Simulation summary

| Compound | Symmetry | System | Theory | Remark | Calculated bandgap [eV] | experimental value |
|---|---|---|---|---|---|---|
| In2GaN3 | Cm | -1.2% uniaxial strain along [001] | PBE | doubtful: the gap is so narrow that the bands may be crossed or inverted | 0.11 | - |
| ordered KTa0.5Nb0.5O3 | Amm2 | (001) biaxial strain, ε = +1.5% | GW (G₀W₀@PBE) | - | 2.74 | unstrained KTa0.5Nb0.5O3 (alloy): band gap = 3.6 eV |
| ordered Mg0.5Cd0.25Hg0.25Te | Cm | (001) biaxial strain, ε = +1.5% | PBEsol+D3(BJ) | - | 0.91 | - |
| CdGeO2 | P4/nmm | - | HSE03 | - | 1.92 | - |